Within TM, Sr2PbB3P3O15 in C2 is found to have a CBM effective mass of 1.98 m0. Within PBEsol, rubidium sodium cadmium telluride (RbNaCdTe2) in Cccm, orthorhombic is found to have a CBM effective mass of 0.17 m0. Within WC, RhAsP in P21/c, monoclinic (remark: doubtful) is found to have a CBM effective mass of 0.42 m0. Within PBEsol, K2SiF2Br2Cl2 in Fmmm, orthorhombic is found to have a CBM effective mass of 0.56 m0. potassium mercury sulfide (KHgS) in C2/m, monoclinic was studied in optB88-vdW, where its CBM effective mass equals 0.33 m0. Mg2GeSi2O8 in C2/m, monoclinic was studied in PBEsol, where its CBM effective mass equals 0.42 m0. KPtO6I in P312, trigonal was studied in HSE06 (remark: doubtful), where its CBM effective mass equals 2.45 m0. Within r2SCAN, MgCdZnSeS2 in C2 is found to have a CBM effective mass of 0.19 m0. A sheet of V2CdCl6 in C2/m (1 layer) was studied in HSE06 (remark: not the ground state), where its CBM effective mass equals 0.70 m0. Within r2SCAN, an ultrathin sheet of 4H-silver iodide (thickness of 4 layers) is found to have a CBM effective mass of 0.28 m0. Within MS1, an ultrathin sheet of Tl2O2ClBr in Pmm2, orthorhombic (1-layer) is found to have a CBM effective mass of 0.36 m0. calcium aluminum gallium oxide (Ca4Al3GaO10) in Cm, monoclinic was studied in N12, where its CBM effective mass equals 0.48 m0. Within WC, TiSiC2 in P3m1, trigonal (remark: doubtful) is found to have a CBM effective mass of 0.28 m0. potassium lithium fluoride (KLi2F3) in I4/mmm, tetragonal was studied in HSE06, where its CBM effective mass equals 0.61 m0. Within GAM, Ca2SCl2 in P-3m1, trigonal is found to have a CBM effective mass of 0.76 m0. cesium thallium iodide (CsTl4I5) in Immm, orthorhombic was studied in r2SCAN, where its CBM effective mass equals 0.53 m0. HfGe2SiO8 in Immm, orthorhombic was studied in WC, where its CBM effective mass equals 0.31 m0. Within PBEsol, KTlLiRhF6 in F-43m is found to have a CBM effective mass of 1.98 m0. Within HSE06, Li2BaSiSSe3 in Cm, monoclinic is found to have a CBM effective mass of 0.39 m0. Within PBEsol, Zr2N2O in I4/mmm, tetragonal (remark: doubtful) is found to have a CBM effective mass of 0.32 m0. Within GLLB-SC, an ultrathin sheet of TeAsCl in P3m1, trigonal (thickness of 2 layers) is found to have a CBM effective mass of 0.21 m0. Within WC, lithium copper silver oxide (Li10CuAgO8) in C2/m, monoclinic is found to have a CBM effective mass of 1.16 m0. Within r2SCAN, Mg2Pb3S3Se2 in R-3m is found to have a CBM effective mass of 0.31 m0. In2SeS in P2/m, monoclinic was studied in r2SCAN (remark: doubtful), where its CBM effective mass equals 0.31 m0. rubidium potassium calcium hydride (RbKCaH4) in I4mm, tetragonal was studied in OFR2, where its CBM effective mass equals 0.84 m0. SrMg2Sb2O8 in P-3, trigonal was studied in optB88-vdW, where its CBM effective mass equals 0.46 m0. Within vdW-DF-cx, rubidium potassium iodide (Rb4KI5) in I4/mmm, tetragonal is found to have a CBM effective mass of 0.34 m0. Cu2HgSiS2Se2 in Fmm2, orthorhombic was studied in r2SCAN+SOC, where its CBM effective mass equals 0.14 m0. MgSiPAs in I212121, orthorhombic was studied in MN12-SX, where its CBM effective mass equals 0.36 m0. Within PBEsol+D3, GaBAl3N5 in Cm, monoclinic is found to have a CBM effective mass of 0.38 m0. Within r2SCAN, mercury zinc sulfide (HgZn2S3) in Fdd2, orthorhombic is found to have a CBM effective mass of 0.15 m0. Within r2SCAN+SOC, Cs2Rh2Se3S in Cm, monoclinic (remark: doubtful) is found to have a CBM effective mass of 0.35 m0.